Within AM05, Mg₂Hf₂Pt₃ (Cm, no. 8) is found to have a density of states N(E) averaged over approximately E_F ± 0.4 eV of 0.408 states/eV per atom.